Calculated properties

ruthenium metal (P6_3/mmc, no. 194), substitutional Co solute on the Ru site at a coherent (10-11) twin boundary by r2SCAN => magnetic moment of Co on the tighter site in the fault plane 1.46 μ_B, magnetic moment of the cobalt atom at a site remote from the fault plane 1.57 μ_B